Calculated properties

NbSi5C3Ge3 (P3m1), (0001) biaxial strain, ε = +1.2% / GFN1-xTB (tight binding) / computed band gap 0.00 eV
perovskite barium metastannate / GW (G₀W₀@PBE) / computed band gap 2.20 eV [expt.: band gap = 3.1 eV (perovskite)]
TaNb2VO10 (Pm), uniaxial [010] strain of +2%, laterally clamped / HSEsol / computed band gap 2.79 eV
ZrMoN2 (P-3m1), +3% biaxial strain in the (11-20) plane, other dimensions held / r²SCAN+rVV10 / computed band gap 0.00 eV
TeSO6 (R-3), pressurized to 4.5 GPa / GW (G₀W₀@PBEsol) / computed band gap 2.96 eV
spinel MnTi2O4 / BLYP / computed band gap 0.00 eV
Na2HCl (R-3m), -1.6% biaxial strain in the (0001) plane / DFT-PBE / computed band gap 4.13 eV
ordered W0.5Mo0.5 (Cmmm), under uniaxial strain of -0.8% in the [001] direction / TPSS / computed band gap 0.00 eV
Si2CGe (P3m1), under uniaxial strain of +0.8% in the [11-20] direction / GFN1-xTB (tight binding) / computed band gap 0.00 eV
Y2ScAlO6 (P-6m2), pressurized to 1.5 GPa / GW (G₀W₀@PBE) / computed band gap 5.48 eV
InAlPAs (Pmm2), +3% biaxial strain in the (001) plane / revPBE+D3(BJ) / computed band gap 0.84 eV
NbW3S7Se (Pm), uniaxial [010] strain of +1.5%, laterally clamped / PBE+D3(BJ) / computed band gap 0.00 eV